Calculated properties

formula	system	theory	remark	anisotropic hyperfine constant b of ⁹³Nb (A∥ = a + 2b) [MHz]
Si	interstitial Nb atom (Nb_i), charge +2, spin 3/2, about Td symmetry, nucleus: Nb with 10 Si at 2.49 to 2.79 Å, part of the defect and with the most spin	PBEsol on HSE06 geometries	transition-metal guests' couplings missed their lab check; sensitive to the k-mesh; the orbital term is left out, and may be large	0.00